* bare Ru(0001), (ethylcyclopentadienyl)(pyrrolyl)ruthenium adsorbed on a full inhibitor layer of acetic acid (bound by AcOH → C2H3O2* + ½ H2; 7.6 per nm²), 1.57 nm² cell: transition-state theory on r2SCAN+rVV10 (remark: not checked against measurements; with estimated vibrations) log10 k_des (k_des in s⁻¹) for desorption of the intact molecule at 150 °C 12.8
* a-InGaZnO4 (6.9 OH/nm²), MoO2Cl2 adsorbed on a full inhibitor layer of butanethiol (bound by BuSH + OH* → C4H9S* + H2O; 5.2 per nm²), surface cell area 1.16 nm²: transition-state theory on HSE06-D3(BJ)//r2SCAN+rVV10 (remark: not checked against measurements; one patch of a glass that a learned potential made; the slab has a lower form; with estimated vibrations) log10 k_des (k_des in s⁻¹) for desorption of the intact molecule at 250 °C 12.9
* a-Ta2O5 (4.7 OH/nm²), tetrakis(dimethylamido)hafnium adsorbed on a full inhibitor layer of acetylacetone (enol) (bound by Hacac + OH* → C5H7O2* + H2O; 3.1 per nm²), surface cell area 1.27 nm²: transition-state theory on rev-vdW-DF2//r2SCAN+rVV10 (remark: not checked against measurements; one patch of a glass that a learned potential made; the slab has a lower form; with estimated vibrations) log10 k_des (k_des in s⁻¹) for desorption of the intact molecule at 150 °C 11.6
* bare W(110), (cyclopentadienyl)tris(dimethylamido)hafnium adsorbed on a full inhibitor layer of 1-hexyne (bound by BuCCH → C6H9* + ½ H2; 5.4 per nm²), 1.48 nm² cell: transition-state theory on r2SCAN+rVV10 (remark: not checked against measurements; with estimated vibrations) log10 k_des (k_des in s⁻¹) for desorption of the intact molecule at 150 °C 12.8
* clean (100) surface of TiN, (2,4-dimethylpentadienyl)(ethylcyclopentadienyl)ruthenium adsorbed on a full inhibitor layer of aniline (bound by aniline → C6H6N* + ½ H2; 4.5 per nm²), surface cell area 1.78 nm²: transition-state theory on optB88-vdW//r2SCAN+rVV10 (remark: not checked against measurements; its electronic state is in doubt; with estimated vibrations) log10 k_des (k_des in s⁻¹) for desorption of the intact molecule at 150 °C 11.9
* a-Al2O3 (7.2 OH/nm²), full inhibitor layer of trimethylamine (bound by NMe3 → NMe3*), 1.11 nm² slab cell, inhibitor loading 0.9 molecules/nm²: transition-state theory on ωB97M-V//r2SCAN+rVV10 (remark: r2SCAN+rVV10 missed its lab check on layers' densities and losses; another form might fill its gaps; one patch of a glass that a learned potential made; the slab has a lower form; this layer may not form) log10 k_des (k_des in s⁻¹) for desorption of the intact molecule at 150 °C 1.4, log10 k_des (k_des in s⁻¹) for desorption of the intact molecule at 250 °C 4.5, log10 k_des (k_des in s⁻¹) for desorption of the intact molecule at 350 °C 6.5, log10 k_des (k_des in s⁻¹) for desorption of the intact molecule at 450 °C 8.0
* pristine Mo(110), trimethylgallium adsorbed on a full inhibitor layer of butanethiol (bound by BuSH → C4H9S* + ½ H2; 5.9 per nm²), surface cell area 1.54 nm²: transition-state theory on r2SCAN+rVV10 (remark: not checked against measurements; with estimated vibrations) log10 k_des (k_des in s⁻¹) for desorption of the intact molecule at 150 °C 12.6
* Mo native oxide, modeled as a-MoO3 with 4.1 OH/nm², acetylacetone (enol) adsorbed, surface cell area 1.46 nm²: transition-state theory on HSE06-D3(BJ)//r2SCAN+rVV10 (remark: not checked against measurements; a structure isn't fully relaxed; one patch of a glass that a learned potential made) log10 k_des (k_des in s⁻¹) for desorption of the intact molecule at 150 °C 12.1
* a-SiO2 (4.1 OH/nm²), tetrakis(dimethylamido)hafnium adsorbed on a full inhibitor layer of trimethoxy(propyl)silane (bound by Si(nPr)(OMe)3 + H* → SiC5H13O2* + CH4O; 2.8 per nm²), surface cell area 1.45 nm²: transition-state theory on ωB97M-V//r2SCAN+rVV10 (remark: not checked against measurements; one patch of a glass that a learned potential made; the slab has a lower form; with estimated vibrations) log10 k_des (k_des in s⁻¹) for desorption of the intact molecule at 150 °C 11.3, log10 k_des (k_des in s⁻¹) for desorption of the intact molecule at 250 °C 12.8
* pristine Cu(111), trimethylaluminium adsorbed on a full inhibitor layer of acetic acid (bound by AcOH → C2H3O2* + ½ H2; 6.7 per nm²), surface cell area 1.48 nm²: transition-state theory on optB88-vdW//r2SCAN+rVV10 (remark: not checked against measurements; with estimated vibrations) log10 k_des (k_des in s⁻¹) for desorption of the intact molecule at 150 °C 11.5, log10 k_des (k_des in s⁻¹) for desorption of the intact molecule at 250 °C 12.4, log10 k_des (k_des in s⁻¹) for desorption of the intact molecule at 350 °C 12.9
* β-Si3N4(0001) with 6.0 × 10¹⁴ cm⁻² OH and 6.0 × 10¹⁴ cm⁻² NH, Mo(CO)6 adsorbed, surface cell area 1.50 nm²: transition-state theory on rev-vdW-DF2//r2SCAN+rVV10 (remark: not checked against measurements; the slab has a lower form) log10 k_des (k_des in s⁻¹) for desorption of the intact molecule at 150 °C 12.6
* Si(100)-2×1:H, with a single H on every dimer atom, dichlorobis(cyclopentadienyl)hafnium adsorbed, surface cell area 1.18 nm²: transition-state theory on optB88-vdW//r2SCAN+rVV10 (remark: not checked against measurements) log10 k_des (k_des in s⁻¹) for desorption of the intact molecule at 150 °C 10.0, log10 k_des (k_des in s⁻¹) for desorption of the intact molecule at 250 °C 11.5, log10 k_des (k_des in s⁻¹) for desorption of the intact molecule at 350 °C 12.4, log10 k_des (k_des in s⁻¹) for desorption of the intact molecule at 450 °C 13.1
* Si0.5Ge0.5(100)-(2×1), with one H on each dimer atom, SiH2Cl2 adsorbed, 1.22 nm² cell: transition-state theory on optB88-vdW//r2SCAN+rVV10 (remark: not checked against measurements; one random arrangement of the alloy) log10 k_des (k_des in s⁻¹) for desorption of the intact molecule at 150 °C 12.3, log10 k_des (k_des in s⁻¹) for desorption of the intact molecule at 250 °C 12.9
* a-WO3 surface (4.1 OH nm⁻²) representing the native oxide of tungsten, H2 adsorbed, surface cell area 1.46 nm²: transition-state theory on HSE06-D3(BJ)//r2SCAN+rVV10 (remark: not checked against measurements; one patch of a glass that a learned potential made) log10 k_des (k_des in s⁻¹) for desorption of the intact molecule at 150 °C 12.9, log10 k_des (k_des in s⁻¹) for desorption of the intact molecule at 250 °C 13.0, log10 k_des (k_des in s⁻¹) for desorption of the intact molecule at 350 °C 13.0, log10 k_des (k_des in s⁻¹) for desorption of the intact molecule at 450 °C 13.0
* a-HfO2 (6.7 OH/nm²), (cyclopentadienyl)tris(dimethylamido)hafnium adsorbed on a full inhibitor layer of aniline (bound by aniline + OH* → C6H6N* + H2O; 4.2 per nm²), surface cell area 1.19 nm²: transition-state theory on r2SCAN+rVV10 (remark: not checked against measurements; one patch of a glass that a learned potential made; with estimated vibrations) log10 k_des (k_des in s⁻¹) for desorption of the intact molecule at 150 °C 11.8
* pristine Co(0001), HfCl4 adsorbed on a full inhibitor layer of acetic acid (bound by AcOH → C2H3O2* + ½ H2; 6.8 per nm²), surface cell area 1.47 nm²: transition-state theory on optB88-vdW//r2SCAN+rVV10 (remark: not checked against measurements; with estimated vibrations) log10 k_des (k_des in s⁻¹) for desorption of the intact molecule at 150 °C 12.4
* pristine Pt(111), HfCl4 adsorbed on a full inhibitor layer of acetic acid (bound by AcOH → C2H3O2* + ½ H2; 7.2 per nm²), surface cell area 1.67 nm²: transition-state theory on optB88-vdW//r2SCAN+rVV10 (remark: not checked against measurements; with estimated vibrations) log10 k_des (k_des in s⁻¹) for desorption of the intact molecule at 150 °C 12.7
* wurtzite-type CoO(0001) surface with a bridging OH coverage of 5.7 nm⁻² (model of the native oxide of Co), tetrakis(dimethylamido)hafnium adsorbed on a full inhibitor layer of aniline (bound by aniline + OH* → C6H6N* + H2O; 3.6 per nm²), surface cell area 1.40 nm²: transition-state theory on rev-vdW-DF2//r2SCAN+rVV10 (remark: not checked against measurements; this method nearly closes the oxide's gap; with estimated vibrations) log10 k_des (k_des in s⁻¹) for desorption of the intact molecule at 150 °C 12.7
* bare (001) face of TiSi2 in the C54 structure (Strukturbericht notation), tetrakis(dimethylamido)hafnium adsorbed on a full inhibitor layer of bis(dimethylamino)dimethylsilane (bound by SiMe2(NMe2)2 → SiC4H12N* + C2H6N*; 1.3 per nm²), surface cell area 1.57 nm²: transition-state theory on r2SCAN+rVV10 (remark: not checked against measurements; the slab has a lower form; with estimated vibrations) log10 k_des (k_des in s⁻¹) for desorption of the intact molecule at 150 °C 12.2